First-principles data

crystal  symmetry  system  theory  maximum local magnetic moment (PBEsol+U+V) [Bohr magnetons]
BaFe₂O₄  Cmc2₁, no. 36  element: Fe  PBEsol+U+V (U and V by linear response)  3.58
MgMo₂O₄  Fd3̄m, no. 227  element: Mo  PBEsol+U+V (U and V by linear response)  1.73